Simulation summary

InGa7Se7S (P3m1), sheared by +1.5% between the [1-100] and [0001] axes; r2SCAN+D3(BJ); average nearest-neighbor distance ⟨dNN⟩ 2.457 Å; minimum first-shell distance around S 2.385 Å; first-shell S bond distance (max.) 2.385 Å
HfNbS4, sheet, +1% biaxial strain in its plane; PBEsol; average nearest-neighbor distance ⟨dNN⟩ 2.484 Å; vertical distance between the top and bottom atoms 2.984 Å; minimum first-shell distance around Nb 2.473 Å; first-shell Nb bond distance (max.) 2.483 Å